Calculated properties

Compound  Space group  Method  Density ρ [g/cc]  Mean nearest-neighbour distance [angstrom]  Unit-cell edge length a [angstrom]  Lattice parameter b [angstrom]  c-axis length [angstrom]  β (conventional cell) [°]
ClCr$_2$F$_2$I$_5$Tl$_4$  C2/m, #12  r2SCAN  6.350  2.762  7.040  18.30  7.040  110.0